Computed values

PBEsol gives Zr₂Zn₂GaSn (#187) (on the lattice of Zr2Zn2GaAl) an electronic density of states near the Fermi level (within about 0.2 eV) of 0.281 states/eV per atom, an orientationally averaged unscreened plasma frequency of 4.014 eV, an in-plane Drude plasma frequency of 2.282 eV, a Drude ħω_p (c-axis component) of 6.158 eV, a bulk resistivity × MFP, directional mean of 19.05 10⁻¹⁶ Ω m² and an ab-plane ρ × λ of 49.95 10⁻¹⁶ Ω m².
LAK predicts that WN (Pm-3m) (+1% biaxial strain in the (001) plane) has an electronic density of states near the Fermi level (within about 0.2 eV) of 0.243 states/eV per atom, an energy difference ΔE with respect to the unstrained lattice of 5.675 meV atom⁻¹ and an average in-plane stress (tensile positive) of 8.123 GPa.
PBEsol gives hcp gold (#194) (-0.5% uniaxial strain along [11-20]) an electronic density of states near the Fermi level (within about 0.2 eV) of 0.297 states/eV per atom and an average Fermi velocity of 12.91 10⁵ m/s.
BEEF-vdW predicts that Si₃Ni₂ (#71) (on the lattice of Al3Ni2) has an electronic density of states near the Fermi level (within about 0.2 eV) of 0.536 states/eV per atom.
PBEsol gives TiNb₃ (#225) (on the lattice of TiW3) an electronic density of states near the Fermi level (within about 0.2 eV) of 1.620 states/eV per atom and an average Fermi velocity of 4.489 10⁵ m/s.
HSE06 predicts that Nb₂CrMn (#225) has an electronic density of states near the Fermi level (within about 0.2 eV) of 0.697 states/eV per atom and an average Fermi velocity of 4.848 10⁵ m/s.
r²SCAN gives GaSnSb (P-3m1) (+3% uniaxial strain along [1-100]) an electronic density of states near the Fermi level (within about 0.2 eV) of 0.022 states/eV per atom, an energy difference ΔE with respect to the unstrained lattice of 6.032 meV atom⁻¹ and a uniaxial stress (+ tensile, − compressive) of 2.032 GPa.
r²SCAN+SOC predicts that HfTiCu (P4/nmm) has an electronic density of states near the Fermi level (within about 0.2 eV) of 0.501 states/eV per atom.
WC predicts that Zr₂GaSb₃ (#115) has an electronic density of states near the Fermi level (within about 0.2 eV) of 0.377 states/eV per atom.
LDA gives Sc₃Cu₂Zn₃ (#189) an electronic density of states near the Fermi level (within about 0.2 eV) of 0.897 states/eV per atom.
HSEsol gives TaSi2C3 (P3m1) (-1% uniaxial strain along [0001]) an electronic density of states near the Fermi level (within about 0.2 eV) of 0.258 states/eV per atom, an energy difference ΔE with respect to the unstrained lattice of 1.563 meV atom⁻¹ and a uniaxial stress (+ tensile, − compressive) of -4.429 GPa.
vdW-DF-C09 gives LaPt₃Al₂ (#191) (+6.75% shear strain between [0001] and [11-20]) an electronic density of states near the Fermi level (within about 0.2 eV) of 0.338 states/eV per atom, an energy difference ΔE with respect to the unstrained lattice of 17.91 meV atom⁻¹ and a shear stress of 4.690 GPa.
WC gives ScZrCo4 (F-43m) an electronic density of states near the Fermi level (within about 0.2 eV) of 1.079 states/eV per atom.
LDA gives cobalt monoboride (CoB) (#62) an electronic density of states near the Fermi level (within about 0.2 eV) of 0.211 states/eV per atom.
r²SCAN+rVV10 gives ZrV₂S₂Se₄ (#12) an electronic density of states near the Fermi level (within about 0.2 eV) of 0.426 states/eV per atom, a spin polarization near EF of 78.77 % and a largest local spin magnetic moment μ_spin of 1.214 Bohr magnetons.
TPSS predicts that Pd₂GeSb (#26) has an electronic density of states near the Fermi level (within about 0.2 eV) of 0.438 states/eV per atom.